Simulation summary

TlPb₂Te₂Br (I4/mmm, tetragonal) by r2SCAN with spin-orbit coupling -> band gap with spin-orbit coupling in r2SCAN 0.70 eV
rock-salt TiN (Fm-3m) by r2SCAN, from the Fermi surface -> mean plasma frequency 7.86 eV; vs experimental value: plasma energy = 7 eV
Sb2Te3 (P-3m1) by optB86b-vdW -> density 6.23 g/cm³, energy above competing phases 11 meV/atom; vs experimental value: Sb2Te3 (R-3m): density = 6.44 g/cm³ (298 K)
Hg3I (P-62m) by r2SCAN+rVV10 -> share of sunlight that a flat surface absorbs 44 %, plasmonic quality −ε1/ε2 at 633 nm 0.32, reflectance at 633 nm 58 %, transmittance of daylight through a film 10 nm thick 43 %, contrast of the reflectance between polarisations at 633 nm 32 points, ratio of the second-greatest to the greatest of the three principal plasma energies 1
GeAs2S (Pmmn) by r2SCAN+D4 with independent particles and HSE06's gap -> spread of the onset of absorption between polarisations 1.04 eV
Na2CaO (P4/nmm) by DFT-r2SCAN -> density 1.76 g/cm³, cohesive energy 3.30 eV/atom, states at Fermi level 0.225 per eV per atom
Y₆C₂I₇ (C2/m, monoclinic) by r2SCAN+rVV10 -> spin polarisation of the current, negative for the minority spin -55 %, root-mean-square Fermi velocity 2.78 10⁵ m/s, lowest plasma frequency of any direction 0.41 eV, resistivity times mean free path 79.8 10⁻¹⁶ Ω m², resistivity times mean free path, along the best axis 29.7 10⁻¹⁶ Ω m², resistivity times mean free path, along the worst axis 648.6 10⁻¹⁶ Ω m²
Sc₂Se₃ (C2/m, monoclinic) by DFT-r2SCAN -> formation energy -1.97 eV per atom
NaS (Pmm2) by DFT-r2SCAN -> density 1.69 g/cm³, cohesive energy 2.90 eV/atom; vs experimental value: NaS (α, Na2O2 type, P-62m): density = 2.01 g/cm³
Zr₂Sn (P4/nmm, tetragonal) by DFT-PBE -> volume 23.1 Å³ per atom
LuScS₃ (Pmmn, orthorhombic) by DFT-r2SCAN -> density 4.58 g/cm³, energy above competing phases 18 meV/atom, cohesive energy 5.69 eV/atom
GaSiO2(PO4) (P1) by DFT-r2SCAN -> calculated least direct gap 5.66 eV
LaAuBi2 (P4/nmm) by r2SCAN+rVV10 -> density 11.32 g/cm³, energy above competing phases 54 meV/atom, cohesive energy 4.02 eV/atom, states at Fermi level 0.37 per eV per atom
Sr3Cu4 (R-3m) by DFT-r2SCAN -> phonon-limited resistivity at 300 K along the best direction in r2SCAN 10.23 μΩ cm, ratio of the highest to the lowest resistivity by direction in r2SCAN 1.42, phonon-limited resistivity at 77 K by Ziman's formula in r2SCAN 2.20 μΩ cm, rise of the phonon-limited resistivity with temperature at 300 K in r2SCAN 0.348 % per K, Drude lifetime of the electrons at 300 K in r2SCAN 22.8 fs, plasma energy in r2SCAN 4.35 eV
Hg₃SnF₆ (R3̄, rhombohedral) by DFT-r2SCAN -> calculated Kane energy of the transition across the least direct gap 3.91 eV
SrZrN₂ (P6₃/mmc, hexagonal) by DFT-r2SCAN -> density 5.93 g/cm³, energy above competing phases -87 meV/atom, cohesive energy 5.83 eV/atom
La₄GeSiI₄ (P3̄m1, trigonal), temperature: 300 by Boltzmann equation in PET-MAD, on a structure that the potential relaxed and DFT didn't -> share of the lattice thermal conductivity that is tunnelling between modes at 300 K by the Boltzmann equation in a learned potential 2 %, share of the heat-carrying phonons' scattering that is by four-phonon collisions at 300 K by the Boltzmann equation in a learned potential 9 %, free path beyond which half of the heat is carried at 300 K by the Boltzmann equation in a learned potential 34.5 nm
AlB2-type ThAl₂ by phonons alone in r2SCAN, at 300 K -> mean free path of electrons at 300 K in r2SCAN 32.6 nm
Cu₂ZnTiS₄ (I4̄, tetragonal) by r2SCAN+rVV10 -> magnetic moment 0.00 μB per atom
Rb₂TeI₄Cl₂ (I4/mmm, tetragonal), gap: HSE06, wavelength: 589, thickness: 500 by r2SCAN with independent particles and HSE06's gap, at long wavelengths -> long-wave refractive index by independent particles 2.29, long-wave birefringence by independent particles 0.411
BaAl₄ (I4/mmm, tetragonal) by PBEsol, quasi-harmonic to first order -> mean linear thermal expansion at 300 K by PBEsol 15.0 10⁻⁶/K, mean linear thermal expansion from 300 to 1000 K by PBEsol 15.9 10⁻⁶/K, mean Grüneisen parameter at 300 K by PBEsol 1.44, thermal pressure coefficient at 300 K by PBEsol 2.40 MPa/K
CaMgPb₂ (Fm3̄m, cubic), compare: mixture by LDA against the same mixture -> energy in LDA above the mixture of its competing phases 59 meV per atom
CaO₂ (I4/mmm, tetragonal) by DFT-HSE06 -> calculated band gap 5.00 eV
RhTe₆Cl₃ (R3̄c, rhombohedral) by r2SCAN+D4 -> binding energy of chains 249 meV/Å, binding energy of chains without the dispersion term 106 meV/Å